Calculations on CaAgCl3 (space group #167) with r²SCAN+rVV10 yield a heat of formation of -1.91 eV per atom.